DFT results

the reaction CCHCHCCCH2CC* → CCHCHCCCHCC* + H* on Ir(211) by rev-vdW-DF2 → breaking C-H bond distance at the TS 1.57 angstrom, modulus of the imaginary harmonic frequency of the transition structure on a rigid slab 898 1/cm, net charge on the adsorbate at the saddle point (Bader partitioning) -0.92 e, zero-point vibrational energy correction to the forward reaction barrier -0.19 eV